{"compound": "BaCo2SbF8", "space_group": "P-1, No. 2", "method": "r²SCAN+U", "absolute local spin moment on Co including SOC [μ_B]": 2.24, "net spin magnetisation including spin-orbit coupling [μB per formula unit]": 5.00}
{"compound": "CaPd3", "space_group": "I4/mmm, No. 139", "method": "r2SCAN", "reflectivity at 450 nm [%]": 47, "reflectivity at 550 nm [%]": 51, "reflectivity at 633 nm [%]": 53, "reflectivity at 650 nm [%]": 53}